{"formula": "ordered SrI0.5Br1.5", "sg": "P-4m2", "xc": "TASK", "remark": "doubtful", "electron effective mass [m_e]": 0.67}